First-principles data

Task: estimate the DD-PBE0 result for an H-occupied O vacancy in amorphous In-Zn oxide with In:Zn = 1:1 (remark: a learned potential made the glass; not checked against measurements).
Answer: standard deviation over sites of the reaction energy per H of filling the vacancy from H2 gas (charge 0 when empty and +1 when filled, Fermi level at the conduction band minimum) 0.32 eV and standard deviation over sites of the reaction energy per H of filling the vacancy from H2 gas (charge +2 when empty and +1 when filled, Fermi level at the conduction band minimum) 0.37 eV

Q: What does DD-r²SCAN give for substitutional ruthenium on the zirconium site (Ru_Zr) in monoclinic ZrO2 (overall spin moment 2 μB when the defect charge is +2, 3 μB when it is +1) (remark: the spin is unsure; a lower electronic state was found; the host also self-traps holes; from an extrapolated curve; such barriers missed their lab check, and real ones can be far lower)?
A: The classical capture barrier from the configuration-coordinate curves (hole capture at charge +1) is 0.06 eV and the Marcus capture barrier (hole capture at charge +1) is 0.08 eV.

Task: estimate the DD-PBE0 on HSE06 geometries result for the nitrogen-arsenic pair (N_O–As_Si) in low quartz (SiO2) (charge -1, spin 1/2, about C1 symmetry, nucleus: O with 2 Si at 1.60 to 1.61 Å, 4.4 Å from the atom with the most spin) (remark: this charge is never the stable one).
Answer: isotropic ¹⁷O hyperfine coupling a -7.79 MHz, axial ¹⁷O hyperfine coupling b (A∥ = a + 2b) -0.90 MHz, quadrupole coupling eQVzz/h of ¹⁷O -5.44 MHz and net spin on the atom (in its Voronoi cell) 0.006 electrons

Q: What does rev-vdW-DF2//r²SCAN+rVV10 give for the reaction MoO2Cl2 → MoO2Cl* + Cl* at a full inhibitor layer of acetylacetone (enol) (bound by Hacac → C5H7O2* + ½ H2; 2.4 per nm²), less one molecule per cell, on clean Pt(111) surface (surface cell area 1.67 nm²) (remark: not checked against measurements)?
A: The transition-state energy (relative to the separated reactants) is -1.40 eV, the activation barrier (from the adsorbed state) is 0.10 eV, the shift of the transition-state energy by the inhibitor (inhibited less uninhibited surface, each at its best site) is -0.31 eV and the reaction energy (from the separated reactants to the adsorbed products) is -1.49 eV.

Task: estimate the r2SCAN result for a Ga atom (neighbours O at 1.81, 1.83, 1.89 and 1.93 Å; H at 2.04 Å; nearest metal Zn at 3.13 Å; 2.04 Å from the defect) at interstitial H (charge 0; as H on metal; nearest metals Zn at 1.8 Å, Ga at 2.0 Å, Zn at 2.7 Å, In at 3.1 Å and Ga at 3.1 Å) in InGaZnO4 (amorphous, quench rate = 270 K/ps) (remark: a learned potential made the glass; the structure isn't a minimum in HSE06; this method's Ga and In couplings were 30 to 70% too small in two measured radicals; the isotropic part lacks core polarization; this form is never the stable one in HSE06).
Answer: isotropic ⁶⁹Ga hyperfine coupling -142 MHz, principal ⁶⁹Ga hyperfine value (smallest in size) -132 MHz, principal ⁶⁹Ga hyperfine value (middle in size) -144 MHz and principal ⁶⁹Ga hyperfine value (largest in size) -150 MHz

Task: estimate the transition-state theory on rev-vdW-DF2//r²SCAN+rVV10 result for the reaction [C4H10N]* + MoO2Cl2 → Cl* + [C4H10N]MoO2Cl* at a full inhibitor layer of butylamine (bound by BuNH2 → C4H10N* + ½ H2; 5.9 per nm²), less one molecule per cell, on bare Mo(110) (1.54 nm² cell, gas at 10 Pa) (remark: not checked against measurements; from a constrained structure, not a true saddle; the adsorbed precursor is ionized, so this holds only at about one per cell; the top may be a constrained point on the way into the layer; with estimated vibrations).
Answer: log10 of the rate constant of the reaction from the adsorbed state in s⁻¹ (400 °C) 4.5

Task: estimate the r²SCAN+rVV10 result for polar orthorhombic (Pca21) ZrO2 with Zn on 3.12% of the cation sites and compensating vacancies on 1.56% of the O sites (zero stress, one Zr31ZnO63 special quasirandom structure (SQS)) (remark: not checked against measurements).
Answer: lattice constant a 5.264 Å, lattice constant b 5.058 Å and lattice constant c 5.095 Å

Task: estimate the r2SCAN result for a Zn atom (bonded to 5 O; 3.95 Å from the defect) at interstitial H (charge -1; as H on metal; nearest metals Ga at 1.7 Å, Ga at 1.7 Å, Ga at 2.8 Å, Ga at 3.1 Å and Zn at 3.3 Å) in amorphous phase of In-Ga-Zn-O with 2:1:1 cation stoichiometry (remark: not checked against measurements; a learned potential made the glass; usually not the lowest form at this charge; without the cell's charged background, about 0.2 eV higher per unit of positive charge; with the core hole its sign may differ).
Answer: initial-state Zn 1s binding-energy shift (relative to its element's mean in the defect-free film) -0.20 eV and initial-state Zn 1s binding-energy shift (relative to the same atom without the defect) 0.11 eV

Task: estimate the binary-encounter-Bethe (BEB) theory on Hartree-Fock orbitals with an ωB97M-V threshold result for gaseous MeNO2 (name: nitromethane) (remark: not checked against measurements).
Answer: electron-impact ionization rate coefficient (Maxwellian electrons, kT = 2 eV) 4.9e-17 m³/s, electron-impact ionization rate coefficient (Maxwellian electrons, kT = 3 eV) 5.5e-16 m³/s, electron-impact ionization rate coefficient (Maxwellian electrons, kT = 5 eV) 4.8e-15 m³/s and electron-impact ionization rate coefficient (Maxwellian electrons, kT = 10 eV) 3.2e-14 m³/s

Task: estimate the r²SCAN-D4/SMD//B3LYP-D4 result for the wet-etch reaction in which aqueous HF2⁻ breaks the Si-Si bond of silicon modeled as a Si(SiH3)2F-SiH3 cluster (associative pathway, 3 additional explicit waters, etchant concentration 1 mol/L) (remark: this method missed its lab check; the change with temperature is unreliable; B3LYP-D4 and ωB97M-V disagree, so the saddle may be misplaced).
Answer: log10 of the Eyring rate per bond in s⁻¹ (80 °C, 1 mol/L of etchant) 0.4

Task: estimate the HISS + transition-state theory with a kT/h prefactor result for an N dangling bond (backed by two Si) near the interface of nitrided SiO2 on Si0.75Ge0.25(110) strained to Si (0.3 Å into the amorphous SiO2 from interface 2, total charge 0, reaction: N-H → bare N + H in a nearby bond) (remark: one path at one site in one model; the atom ends bonded to another, not bare; the bonds that change differ from those named; not checked against measurements).
Answer: log10 of the zero-point-corrected reverse rate per second (at 125 °C) -19.3 and log10 of the zero-point-corrected reverse rate per second (at 400 °C) -5.9

Q: What does r²SCAN+rVV10 give for polar orthorhombic (Pca21) HfO2 with Ce on 6.25% of the cation sites ((111)-oriented film at 0% biaxial strain, single Hf30Ce2O64 special quasirandom structure) (remark: not checked against measurements)?
A: The mean static permittivity (at fixed strain) is 22.2, the static permittivity normal to the film (at fixed strain) is 22.3, the mean optical permittivity is 4.88, the static permittivity along the long axis a (at fixed strain) is 19.7, the static permittivity along b (at fixed strain) is 24.0 and the static permittivity along the polar axis c (at fixed strain) is 22.9.

Task: estimate the r²SCAN + harmonic transition-state theory result for a Si dangling bond (backed by two Si and one Ge) near the interface of HfO2/SiO2 on Si0.75Ge0.25(001) strained to Si (0.4 Å into the Si0.75Ge0.25 from interface 1, the upper (001) face of Si0.75Ge0.25 against SiO2, total charge +1, reaction: Si-H + H in a bond of the channel → bare Si + H2) (remark: one path at one site in one model; the reactants have a lower arrangement; only H's modes are counted; no tunnelling; the same calculation in HSE06 missed its lab check).
Answer: kinetic isotope effect on the forward rate, hydrogen over deuterium (at 125 °C) 1.9 and kinetic isotope effect on the forward rate, hydrogen over deuterium (at 400 °C) 1.6

Q: What does PBEsol on HSE06 geometries give for substitutional yttrium on the hafnium site (Y_Hf) in monoclinic HfO2 (P2_1/c) (charge +1, spin 1, about C1 symmetry, nucleus: Hf with 7 O at 2.04 to 2.22 Å, 2.14 Å from the atom with the most spin) (remark: a lower, rearranged state exists)?
A: The net spin on the atom (in its Voronoi cell) is -0.010 electrons.

Q: What does rev-vdW-DF2 give for Sb in place of one Cu atom 1.8 Å below the Cu(100) surface (remark: this method missed its lab check on pure metals; metastable, as a structure with a displaced host atom lies lower)?
A: The substitution energy (Sb taken from gaseous SbH3 minus 3/2 H2, Cu returned to solid Cu) is -0.64 eV and the segregation energy (from the like site 5.4 Å deep, negative if this site is favored) is 0.22 eV.

Task: estimate the r²SCAN + harmonic transition-state theory result for regular O site near the interface between amorphous InGaZnO4 and amorphous SiO2 on top of it, model 2 (4.4 Å into the amorphous InGaZnO4 from interface 2, total charge +1, reaction: O-H → H on another O, sought towards the channel's middle) (remark: one path at one site in one model; only H's modes are counted, with one too many at the saddle; no tunnelling; not checked against measurements).
Answer: kinetic isotope effect on the forward rate, hydrogen over deuterium (at 125 °C) 2.3 and kinetic isotope effect on the forward rate, hydrogen over deuterium (at 400 °C) 1.5